Relaxed structures from a DFT study of one impact of a neutral 25 eV Ar atom on a rearranged form of amorphous SiO2 with F; incident along the normal, aimed at a point 0.1 Å from the highest atom, on a line that passes 0.10 Å from F 0.8 Å above the top and 1.02 Å from Si 0.4 Å below the top

They can include metastable forms, forms that only their symmetry keeps from distorting, and reference structures, such as a clean host or a free molecule. Many lattices were held, and may come from another functional. Learned potentials proposed many of the starting structures, and made any amorphous part.

A slab after an impact (12 F, 12 H, 108 O and 58 Si atoms), relaxed in r2SCAN with the first 38 atoms held:
190
Lattice="11.8639 12.0409 0 -12.2324 12.0409 0 0 0 24.7" pbc="T T F"
H -5.553 8.504 2
H 6.495 8.504 2
H 1.397 2.37 2.221
H -0.609 11.547 2.235
H 1.212 14.411 2.221
H -6.341 16.294 2.189
H 5.707 16.294 2.189
H -0.793 23.588 2.235
O 0.269 11.59 2.618
O 0.085 23.631 2.618
O 0.771 2.226 2.933
O 0.587 14.267 2.933
O -4.071 15.686 3.092
O 7.977 15.686 3.092
H -1.415 4.226 3.212
H -1.599 16.267 3.212
Si -5.477 8.685 3.449
Si 6.571 8.685 3.449
Si -5.627 15.999 3.436
Si 6.421 15.999 3.436
O -4.856 10.182 3.744
O 7.192 10.182 3.744
Si -11.461 12.805 3.654
Si 0.587 12.805 3.654
H 2.94 4.14 3.884
H 2.756 16.181 3.884
Si -2.604 3.98 4.027
Si -2.789 16.021 4.027
O -4.499 7.546 4.092
O -6.972 8.57 4.086
O 5.076 8.57 4.086
O -6.291 14.709 4.147
O 5.757 14.709 4.147
O -4.683 19.587 4.092
O -9.996 12.446 4.21
O 2.052 12.446 4.21
O -5.744 17.223 4.481
O 6.304 17.223 4.481
O -2.161 14.415 4.167
O -3.036 17.697 4.33
O -3.087 12.002 4.465
O 8.935 12.148 4.509
O -0.355 0.859 4.81
O -2.946 5.395 4.79
Si -4.457 18.182 4.849
O -2.336 2.661 4.917
O -0.459 12.649 4.887
Si -4.366 6.177 4.953
Si -4.082 10.874 5
Si 7.938 10.938 4.981
Si -2.015 13.118 5.014
O 3.94 10.782 5.073
O -8.249 10.677 5.213
Si 9.979 13.179 5.222
Si 2.85 4.277 5.307
Si 4.29 9.24 5.341
Si 2.498 16.262 5.29
Si -7.771 9.148 5.396
Si 3.073 12.109 5.414
O 2.625 5.862 5.467
Si -9.014 12.091 5.462
O 2.885 8.468 5.64
Si -6.993 14.587 5.612
Si 4.982 14.665 5.594
F -3.399 15.77 5.588
O 2.104 17.785 5.633
O -7.878 13.225 5.653
O 4.173 13.273 5.674
O 2.756 20.314 5.702
O -3.14 9.846 5.878
O 8.866 9.931 5.868
O 1.341 15.31 5.935
O -7.994 15.819 5.945
O 3.948 15.868 5.901
O -5.243 11.383 6.045
O 6.808 11.567 5.996
O 1.647 3.477 6.072
O -4.554 6.42 6.53
Si 2.691 7.097 6.465
O -4.587 18.366 6.456
O -2.252 13.177 6.642
Si 2.559 18.976 6.597
O -6.769 8.913 6.695
O 5.207 9.039 6.697
O 2.242 11.884 6.806
O -9.934 12.017 6.808
O 6.056 14.88 6.783
O 9.952 13.11 6.857
O -5.959 14.658 6.858
O -0.67 3.394 7.311
O 1.28 7.151 7.286
O 4.017 18.646 7.285
O -0.93 15.341 7.395
Si 0.684 15.288 7.423
O -3.308 3.285 7.46
Si 0.938 3.379 7.521
O 3.951 6.882 7.48
Si -2.954 9.648 7.464
Si 9.041 9.75 7.472
Si 6.797 11.629 7.621
Si -1.926 2.461 7.721
Si -5.285 11.422 7.668
O 1.416 19.181 7.738
O -3.008 8.084 7.846
Si -2.141 14.337 7.755
O -3.281 20.235 7.833
Si -6.996 7.843 7.918
Si 5.039 8.002 7.949
Si 7.155 14.649 7.907
Si -4.318 18.994 7.883
Si -4.169 6.963 7.979
O -1.489 10.159 7.996
O -3.525 15.119 8.005
O -1.772 22.374 7.979
O 7.404 13.055 8.079
Si -4.975 14.434 8.093
O -4.194 10.35 8.244
O 7.782 10.49 8.212
Si 1.806 12.46 8.245
O -4.732 12.834 8.183
O 1.167 13.933 8.182
O 1.177 16.596 8.241
O 1.414 2.033 8.277
O -6.765 11.202 8.312
O 5.318 11.506 8.287
Si -10.298 12.529 8.299
O 1.268 4.718 8.424
Si 0.799 6.257 8.539
O 6.458 7.436 8.454
O -5.575 7.457 8.605
Si 0.741 18.077 8.729
O -0.866 18.295 8.732
O -0.801 6.39 8.763
O 0.686 11.435 8.903
O -11.497 11.617 8.926
O -3.576 17.962 8.894
O -3.45 5.911 8.997
O -7.94 8.422 9.089
O 4.318 8.737 9.206
O -8.94 12.479 9.202
O 3.084 12.49 9.241
O -1.78 13.631 9.189
O -1.849 2.147 9.298
Si -0.68 10.7 9.265
Si -1.003 22.874 9.317
O 6.747 15.156 9.398
Si -7.578 11.714 9.645
Si 4.574 12.017 9.645
O -5.531 14.785 9.595
Si -2.18 18.163 9.681
Si -2.052 6.134 9.751
O 1.484 7.008 9.838
O -0.2 9.266 10.191
O 10.189 11.736 10.193
O 1.319 18.231 10.234
O -0.638 21.571 10.219
O -1.667 11.37 10.349
O 5.422 13.144 10.403
Si -2.304 12.887 10.507
Si 9.643 13.217 10.527
F -1.782 4.86 10.633
Si -8.098 8.903 10.615
O -8.02 10.501 10.613
O -6.567 12.581 10.553
F -1.981 16.885 10.595
O -2.279 19.488 10.61
Si 4.075 9.293 10.677
Si -5.362 13.632 10.737
Si 6.68 14.117 10.65
O -2.142 7.426 10.781
Si 1.207 8.274 10.754
O 4.438 10.845 10.762
O -3.896 12.9 10.752
O 8.052 13.269 10.843
O 2.464 9.18 11.028
O 2.365 20.46 11.221
Si -1.247 20.524 11.294
Si -1.147 8.473 11.441
F -6.961 8.303 11.53
Si 1.427 19.187 11.529
F -1.452 1.72 11.791
F 4.872 8.464 11.751
F -1.613 13.498 11.782
O 0.256 7.887 12.029
F 6.383 14.933 11.962
O -0.016 19.742 11.982
F -5.526 14.25 12.171
F -1.877 9.47 12.379
F -2.056 21.263 12.419
F 2.025 18.34 12.713
